compound, symmetry, case, method, result
Mn2FePd3Ni6, Amm2, "neutral Mn on the Pd site (next to 2 Fe, 2 Mn, 6 Ni and 2 Pd), 24-atom host supercell", HSE06 hybrid DFT, density of states N(E) averaged over approximately E_F ± 0.4 eV 0.255 states/eV per atom; spin polarization near the Fermi level -10.63 %; cell spin magnetic moment 37.9 μB; max. atomic spin moment m_s 4.100 μB
Mg2Cu3Ge, P63/mmc, "Li-on-Mg substitution, 1 out of 12", HSE06 hybrid DFT, density of states N(E) averaged over approximately E_F ± 0.4 eV 0.170 states/eV per atom
YNiAl5, P4/mmm, "Sc-on-Y substitution, 1 out of 4", r2SCAN meta-GGA, density of states N(E) averaged over approximately E_F ± 0.4 eV 0.303 states/eV per atom
PtAg3, P-6m2, "Ga-on-Pt substitution, 1 out of 9", HSE06 hybrid DFT, density of states N(E) averaged over approximately E_F ± 0.4 eV 0.269 states/eV per atom
Au6Ag2Zn3, C2/m, "Mg-on-Ag substitution, 1 out of 6", r2SCAN meta-GGA, density of states N(E) averaged over approximately E_F ± 0.4 eV 0.253 states/eV per atom
Zr7C3N4, Cm, "As-on-N substitution (site 2 of 4), 1 out of 12", DFT (PBEsol), density of states N(E) averaged over approximately E_F ± 0.4 eV 0.261 states/eV per atom
HfIrAl5, P4/mmm, "Ta substituting for Hf, 1 in 4", DFT (PBEsol), density of states N(E) averaged over approximately E_F ± 0.4 eV 0.379 states/eV per atom
InNiSb, F-43m, "neutral vacant Sb site, 24-atom host supercell", r2SCAN meta-GGA, density of states N(E) averaged over approximately E_F ± 0.4 eV 0.388 states/eV per atom
Ba4As, I4/m, "neutral vacant As site, 25-atom host supercell", SOGGA11, density of states N(E) averaged over approximately E_F ± 0.4 eV 1.169 states/eV per atom
Ba2AgO3, Immm, "Pb substituting for Ag, 11.1% Pb", HSE06 hybrid DFT, density of states N(E) averaged over approximately E_F ± 0.4 eV 0.062 states/eV per atom
Nb8RuAl3C4, Imm2, -, DFT (PBEsol), density of states N(E) averaged over approximately E_F ± 0.4 eV 0.415 states/eV per atom
Pt3Al, P4/mbm, -, vdW-DF-C09, density of states N(E) averaged over approximately E_F ± 0.4 eV 0.549 states/eV per atom